Simulation summary

Compound & Space group & System & Method & Remark & Result \\
\hline
the gas-phase dissociative electron attachment e⁻ + TaCl5(NCMe) → TaCl4(NCMe)⁻ (rearranged) + Cl & - & NCMe: acetonitrile & PBE0-D3(BJ)//ωB97X-D3(BJ) & not checked against measurements & 0 K thermochemical threshold energy 0.81 eV \\
tin at the coincidence-lattice interface of iridium (111) with the (0001) face of β-phase Si₃N₄ & - & one impurity atom per 1.60 nm², near-coincidence match of 25:3 surface cells, in-plane rotation 30°, misfit accommodated by straining Si₃N₄ 3.2% and 3.2% & PBEsol & the same calculation in r2SCAN missed its lab check; an idealized interface, with no sites tried inside the Si3N4; the fracture surfaces are metastable & Δ(2γ_int) per solute atom in the Rice-Wang model, solute on the Ir fracture surface (negative = embrittling) -0.57 eV \\
α-cristobalite SiO2(101) with 4.9 F per nm², then modified (O replaced by 2 F: 3.7 per nm²) & - & recoil ejection of SiF3 from the surface, SiF₃ recoiling as a unit along the outward normal, bound to the surface by 1 Si–O bond, its Si initially 1.02 Å below the uppermost atom, 1.63 nm² supercell at 0 K & r²SCAN molecular dynamics & not checked against measurements & estimated residual outward kinetic energy of SiF₃O after escape, for a recoil energy of 10.96 eV 0.17 eV; estimated residual outward kinetic energy of SiF₃O after escape, for a recoil energy of 11.56 eV 0.22 eV \\
ZnInGaO₄ (IGZO) & #160 & Ir-for-Zn substitution (Ir_Zn), modeled as ordered, q = +3 defects at 1E20/cm³, no phonon scattering by electrons or holes & HSE06 (partly with r²SCAN force constants) + T-matrix and Boltzmann transport & the same calculation in r2SCAN missed its lab check on dopants that give free carriers; the real, disordered material conducts heat much less well & average phonon-defect relaxation rate 1/τ at 0.5 THz, mass mismatch only 0.020 ns⁻¹; average phonon-defect relaxation rate 1/τ at 1 THz, mass mismatch only 0.43 ns⁻¹; average phonon-defect relaxation rate 1/τ at 1.5 THz, mass mismatch only 3.9 ns⁻¹; average phonon-defect relaxation rate 1/τ at 2 THz, mass mismatch only 40 ns⁻¹; average phonon-defect relaxation rate 1/τ at 3 THz, mass mismatch only 39 ns⁻¹; average phonon-defect relaxation rate 1/τ at 4 THz, mass mismatch only 46 ns⁻¹ \\
amorphous phase of In-Ga-Zn-O with 5:1:3 cation stoichiometry & - & O atom (bonded to 2 In and 2 Zn; to 2 In and 1 Zn without the defect; 3.69 Å from the defect) at interstitial H (charge -1; as a hydroxyl; nearest metals Zn at 2.4 Å, Zn at 2.5 Å, In at 2.7 Å, In at 3.0 Å and Zn at 3.1 Å) & LAK on r²SCAN geometries & such values missed their lab check; a learned potential made the glass; it may ionize in a larger cell; metals trap two of the electrons, and in HSE06 such forms are almost never as stable as charge +1 & ¹⁷O quadrupolar coupling constant C_Q 1.59 MHz \\
bare (0001) face of beta-Si₃N₄ & - & surface Si atom (bonded to 3 N, and to O of the adsorbate; 0.3 Å below the adsorbate-free surface's top heavy atom; one of 3 alike) beside intact adsorbed W(CO)6, θ = 0.67 nm⁻² & r²SCAN+rVV10 & the surface is metastable, as it has a lower form & shortest Si–N bond length 1.72 Å; longest Si–N bond 1.76 Å; surface–adsorbate Si–O bond length 1.63 Å \\
amorphous In-Zn oxide (In:Zn = 1:5) & - & O atom (bonded to 4 Zn; 2.65 Å from the defect) at an O vacancy with one H 3.5 Å away (charge -1; as H on metal; the missing O was bonded to 1 In and 3 Zn; the metals nearest to the vacant site are In at 1.6 Å, Zn at 1.9 Å, Zn at 2.6 Å, Zn at 2.6 Å and Zn at 3.0 Å) & r2SCAN & such values missed their lab check; a learned potential made the glass; metals trap two of the electrons, and in HSE06 such forms are almost never as stable as charge +1; includes a lasting rearrangement of the glass & ¹⁷O quadrupolar coupling constant C_Q 2.63 MHz; asymmetry η_Q of the quadrupole coupling tensor 0.36 \\
CdTe (F-43m) with Cu on 6.25% of the Cd sites (9.0×10²⁰ cm⁻³) & - & periodic array of neutral dopants, at the undoped r2SCAN+rVV10 lattice, no spin-orbit coupling & r2SCAN & not checked against measurements & hole–dopant scattering potential (rms matrix element × cell volume) for states 0.68 Å⁻¹ apart and 0.19 eV from the band edge 140 eV Å³ \\